DFT results

Crystal & Case & Method & Remark & Free-surface segregation energy from an interstitial site in bulk Mo (negative if bound) (solute on the graphene fracture surface) [eV] \\
\hline
H at the CSL interface of Mo(110) with two graphene layers & one solute in every 1.12 nm², 16:22 surface cells coincident, 6.2° twist, graphene lattice strained by -0.1% and -2.6% & r²SCAN+rVV10 & not checked against measurements; an idealized interface, with no sites tried inside the graphene & 0.68 \\